First-principles data

The band of the antisymmetric C-H stretch of CH2 bonded to C and N (the higher in wavenumber of 2 such; one mode per cell) at the reacting site after the step Hf(NEtMe)4 → Hf(NEtMe)3* + NEtMe* on clean (100) face of silicon with p(2×2)-ordered buckled dimers (1.2 nm² cell) was studied in DFT-PBEsol (remark: the product may have lower forms), where its harm. freq. equals 2914 cm^-1. Within r²SCAN+rVV10, the band of the skeletal bend at Si bonded to C and three O (mixed with the antisymmetric Si-O stretch of O bonded to C and Si; one mode per cell) at the reacting site after the step O-H* + Si(nPr)(OMe)3 → O-Si(nPr)(OMe)2* + MeOH on amorphous SiO2 with 4.1 OH per nm² (1.5 nm² cell) (remark: such values missed their lab check in r2SCAN+rVV10; one small patch, and a learned potential made the glass; the product may have lower forms) is found to have a harm. freq. of 833 cm^-1.